DFT results

formula  symmetry  case  method  most positive thermodynamically stable charge state [e]  lower limit of the stable charge states [e]
Mg3CdTe4  P-43m  Pd on Cd's site, an ordered alloy  r²SCAN+rVV10 with HSE06 band edges  1  -2